[r²SCAN+rVV10] clean InAs(001)-β2(2×4), reaction Si2H6(g) → SiH3* + SiH3* (dissociative adsorption; SiH3 goes to the In atom and SiH3 to the As atom) at a threefold atom at the trench's edge and the dimer atom that it bears (bare In and bare As), 2.96 nm² cell (remark: the path's product lies well above the lowest): length of the new Si-In bond in the product = 2.76 Å, length of the new Si-As bond in the product = 2.34 Å